At the HSE06-D3(BJ)//r²SCAN+rVV10 level, the reaction O-[C8H11O2Si]* + Hf(NMe2)4 → O-Hf(NMe2)3* + [C8H11O2Si]NMe2* (Hf(NMe2)4 = tetrakis(dimethylamido)hafnium) at a full inhibitor layer of trimethoxy(phenyl)silane (bound by SiPh(OMe)3 + H* → SiC8H11O2* + CH4O; 2.5 per nm²) on non-crystalline HfO2 with 6.7 surface OH groups per square nanometer (A = 1.19 nm² per cell) (remark: not checked against measurements; from a constrained structure, not a true saddle; one patch of a glass that a learned potential made) shows an ETS − E(separated reactants) of 3.73 eV and an Ea from the adsorbed state of 4.61 eV. At the r²SCAN+rVV10 level, the reaction O-[C4H12NSi]* + MoCp2H2 → O-MoH(C5H5)2* + [C4H12NSi]H (MoCp2H2 = bis(cyclopentadienyl)dihydridomolybdenum) at a full inhibitor layer of bis(dimethylamino)dimethylsilane (bound by SiMe2(NMe2)2 + H* → SiC4H12N* + C2H7N; 2.1 per nm²), less one molecule per cell, on non-crystalline SiO2 with 4.1 surface OH groups per square nanometer (A = 1.45 nm² per cell) (remark: not checked against measurements; an unconfirmed saddle; one patch of a glass that a learned potential made; the reference layer relaxed to a lower form; the slab has a lower form) shows an ETS − E(separated reactants) of 2.28 eV and an Ea from the adsorbed state of 3.02 eV. According to r²SCAN+rVV10, the reaction MoCl5 → MoCl4* + Cl* at a full inhibitor layer of 1,2,4-triazole (bound by triazole → C2H2N3* + ½ H2; 5.6 per nm²) on bare TiN(100) slab (A = 1.78 nm² per cell) (remark: not checked against measurements; its electronic state is in doubt) has an ETS − E(separated reactants) of 0.35 eV, an Ea from the adsorbed state of 1.66 eV, a transition-state destabilization by the inhibitor (positive if raised), inhibited minus uninhibited surface at their respective best sites of 5.98 eV and a ΔE_rxn (separated reactants → adsorbed products) of -1.40 eV. At the RPBE//r²SCAN+rVV10 level, the reaction O-H* + Si2Cl6 → O-Si(SiCl3)Cl2* + HCl (first ligand exchange; SiCl3 = trichlorosilyl) on amorphous InGaZnO4 with 6.9 OH per nm² (1.16 nm² cell) (remark: r2SCAN+rVV10 missed its lab check on barriers; a barrierless path may exist; one patch of a glass that a learned potential made) shows a saddle-point energy relative to the separated reactants of 0.55 eV and a barrier for the back reaction of the adsorbed products of 0.37 eV. According to r²SCAN+rVV10, the reaction Mo(PhEt)2 → C16H19Mo* + H* (by C-H scission; Mo(PhEt)2 = bis(ethylbenzene)molybdenum) at a full inhibitor layer of butanal (bound by butanal → C4H7O* + ½ H2; 5.9 per nm²), less one molecule per cell, on bare Mo(110) (1.54 nm² cell) (remark: not checked against measurements) has an ETS − E(separated reactants) of 1.26 eV, an Ea from the adsorbed state of 1.95 eV, a transition-state destabilization by the inhibitor (positive if raised), inhibited minus uninhibited surface at their respective best sites of 4.79 eV and a ΔE_rxn (separated reactants → adsorbed products) of 0.23 eV. At the ωB97M-V//r²SCAN+rVV10 level, the reaction HfCpCl3 → Hf(C5H5)Cl2* + Cl* (HfCpCl3 = trichloro(cyclopentadienyl)hafnium) on hydroxylated m-ZrO2(-111) with 4.5 × 10¹⁴ bridging OH/cm² (A = 1.33 nm² per cell) (remark: r2SCAN+rVV10 missed its lab check on barriers) shows an ETS − E(separated reactants) of -2.37 eV. At the optB88-vdW//r²SCAN+rVV10 level, the reaction [C2H5O]* + MoF6 → F* + [C2H5O]MoF5 at a full inhibitor layer of ethanol (bound by EtOH + OH* → C2H5O* + H2O; 5.4 per nm²), less one molecule per cell, on non-crystalline Al2O3 with 7.2 surface OH groups per square nanometer (A = 1.11 nm² per cell) (remark: not checked against measurements; from a constrained structure, not a true saddle; one patch of a glass that a learned potential made; the slab has a lower form) shows an ETS − E(separated reactants) of -0.58 eV and an Ea from the adsorbed state of 0.39 eV. According to PBE0-D3(BJ) on r²SCAN+rVV10 geometries, the reaction Ti-O + H2O → Ti-OH + H-O of one molecule with one Ti-O bond in amorphous TiO2 (at one 2.02 Å bond picked as typical, with the attacked Ti bonded to 6 O, and the leaving O to 3 Ti at angles of 101° and 138° to the bond) (remark: barely checked against measurements; a learned potential made the glass; other bonds change too; probably about 0.2 eV too low, to judge by coupled cluster on molecules; the search is unsure in glasses with a metal; the attacked bond doesn't fully break; a higher saddle may lie on the way) has a relative TS energy ΔETS (w.r.t. the gas-phase reactant and guest-free glass) of 1.58 eV. At the r²SCAN+rVV10 level, the reaction [C4H7O]* + Ru(dmbd)(CO)3 → [C4H7O]Ru(dmbd)(CO)2* + CO (Ru(dmbd)(CO)3 = tricarbonyl(2,3-dimethylbutadiene)ruthenium) at a full inhibitor layer of butanal (bound by butanal → C4H7O* + ½ H2; 3.8 per nm²) on clean (0001) facet of Ru (A = 1.57 nm² per cell) (remark: not checked against measurements; from a constrained structure, not a true saddle; the constraint may raise the top; the products lie above the transition state) shows an ETS − E(separated reactants) of 1.75 eV. According to HSE06-D3(BJ)//r²SCAN+rVV10, the reaction [C4H10N]H* + RuO4 → [C4H10N]ORuO2(OH)* at a full inhibitor layer of butylamine (bound by BuNH2 → C4H11N*; 1.7 per nm²), less one molecule per cell, on amorphous Si3N4 film surface with NH2 and NH site densities of 4.3 and 4.3 nm⁻², respectively (A = 1.16 nm² per cell) (remark: not checked against measurements; a higher saddle may lie on the way; a lower path may exist; an unconfirmed saddle; its edge-sharing tetrahedra may be unusually reactive; one patch of a glass that a learned potential made; the slab has a lower form) has an ETS − E(separated reactants) of 0.07 eV. At the r²SCAN+rVV10 level, the reaction B-O + HF → B-F + H-O of one molecule with one B-O bond in borosilicate glass with four B to 15 Si (modelled as Si30B8O72) (at one 1.36 Å bond picked as typical, with the attacked B bonded to 3 O, and the leaving O to 1 B and 1 Si at an angle of 125° to the bond) (remark: barely checked against measurements; the glass is a bond-switching model; probably about 0.2 eV too low, to judge by coupled cluster on molecules; the attacked bond doesn't fully break) shows a relative TS energy ΔETS (w.r.t. the gas-phase reactant and guest-free glass) of 0.64 eV and an energy barrier relative to the most stable pre-reaction complex at the bond of 1.08 eV. At the r²SCAN+rVV10 level, the reaction B-N + H2 → B-H + H-N of one molecule with one B-N bond in trigonally bonded (sp²) a-BN (averaged over 3 representative bonds) (remark: barely checked against measurements; the glass is a bond-switching model; probably about 0.2 eV too low, to judge by coupled cluster on molecules; at some sites the attacked bond doesn't fully break) shows a relative TS energy ΔETS (w.r.t. the gas-phase reactant and guest-free glass) of 1.94 eV and an energy barrier relative to the most stable pre-reaction complex at the bond of 1.59 eV.